DFT results

SiO2 (amorphous, Si-CH3 surface density 4.1/nm²), reaction Mo(CO)6 → MoC6O6(CH3)* (in which the surface's Si-C bond parts, with what it took from the surface in brackets), 1.45 nm² periodic slab model | r2SCAN+rVV10 (remark: one patch of a glass that a learned potential made; the slab may have a lower form) | dTS(O–Si) of the bond formed in the reaction 2.98 Å | C-C separation at the saddle point (bond formed in the reaction) 1.63 Å | dTS(Si–C) of the bond cleaved in the reaction 2.25 Å | lower bound on the imaginary frequency of the transition state 155 cm⁻¹